r²SCAN+rVV10 gives the (102) surface of ThSnN (P4/nmm) an electron work function of 3.29 eV.
r2SCAN gives NaSc2B2O2 (R-3m) a modulus of elasticity in shear of 109 GPa and a modulus of elasticity in tension of 260 GPa.
r2SCAN gives TaW (Cmmm) a V/N of 16.8 Å³/atom.
TASK gives Ba2Ti2GeO8 (Cmm2) a calculated electronic band gap of 4.88 eV.
r2SCAN predicts that Ga2Ti2O7(100) (I4/m) (remark: may be polar) has a surface energy of 1.04 J m-2.
r²SCAN+U with independent particles and HSE06's gap gives LuMgFeO4 (R3m) (gap: HSE06, wavelength: 193, thickness: 500) an α at λ = 193 nm of 39.08 per μm, a theoretical maximum solar cell efficiency for a film 500 nm thick of 4.2 %, an ion-clamped dielectric constant within the independent-particle approximation (IPA) of 3.89 and an Abbe number Vd of 16.1.
PBEsol gives Y3BO (C2/m) a magnetic moment of 0.00 μB/atom.
r2SCAN predicts that HfTaCo(332) (P4/mbm) (ISPIN = 1) has a surface energy of 2.40 J m-2.